Computed values

the gas-phase dissociation MoH(CO)5⁺ → Mo(CO)5 + H⁺ by ωB97M-V//ωB97X-D3(BJ) (remark: not checked against measurements) → dissociation energy at 0 K 8.02 eV
SiHCl3 precursor or reactant on a fluorinated α-Al2O3(0001) surface with 15.3 bridging fluorine atoms per nm², molecular adsorbate, areal density 0.73 nm⁻² by RPBE-D3//r²SCAN+rVV10 (remark: not checked against measurements) → adsorption energy E_ads (negative = exothermic) -0.32 eV
Al2Me6 adsorbed on α-cristobalite SiO2(101) with 4.9 single silanols per nm², molecular adsorbate, areal density 0.61 nm⁻² by ωB97M-V//r²SCAN+rVV10 (remark: the same calculation in r2SCAN+rVV10 missed its lab check; partly dissociated, with a bond stretched by over 18%) → adsorption energy E_ads (negative = exothermic) -0.79 eV
sinoite (disilicon dinitride oxide), defect pair of an O vacancy and a N-on-O antisite defect, charge -1, atom: N with 2 Si at 1.62 Å, part of the defect by HSE06 ΔSCF on r²SCAN geometries (remark: such values missed their lab check) → N 1s binding energy shift with respect to the pristine bulk -3.40 eV
amorphous phase of In-Ga-Zn-O with 2:1:2 cation stoichiometry, Ga atom (with a share of the trapped electrons; neighbours O at 1.84, 1.85, 1.86 and 1.89 Å; nearest metal Ga at 2.96 Å; 2.4 Å from the defect) at an O vacancy (charge 0; the missing O was bonded to 1 In, 1 Ga and 1 Zn; nearest metals Zn at 1.7 Å, In at 1.8 Å, Ga at 2.4 Å, Zn at 2.9 Å and In at 3.2 Å) by LAK ΔSCF on r²SCAN geometries (remark: not checked against measurements; a learned potential made the glass) → Ga 2p binding energy relative to the average for gallium in the defect-free film 0.13 eV
initially bare MgO(100), after replacing 2.8 O per nm² by 2 Br each, reaction O(surface) + Br2(g) → 2 Br(surface) + 1/2 O2(g), 1.41 nm² cell by rev-vdW-DF2//r²SCAN+rVV10 (remark: not checked against measurements; a rebuilt layer, which a real surface needn't reach) → mean energy of reaction for building up this coverage from zero 0.70 eV
Ru(C6H6)(chd) adsorbed on Ru/Si-terminated CsCl-type RuSi(110), chd: 1,3-cyclohexadiene by optB88-vdW//rev-vdW-DF2 (remark: the same calculation in rev-vdW-DF2 missed its lab check on binding energies) → harmonic Gibbs free energy of adsorption at 10 Pa and 200 °C 0.44 eV, harmonic Gibbs free energy of adsorption at 10 Pa and 300 °C 0.71 eV, harmonic Gibbs free energy of adsorption at 10 Pa and 400 °C 0.98 eV
ligand exchange reaction [PtCl5(OH)]²⁻ + Cl⁻ + H⁺ → [PtCl6]²⁻ + H2O in water by PBE0-D3(BJ)/SMD//B3LYP-D4 with no outer waters and a literature proton hydration energy (remark: not checked against measurements, and ωB97M-V/SMD's mean absolute error on binding constants is 8.1 log units) → log K value for the reaction at 25 °C 14.6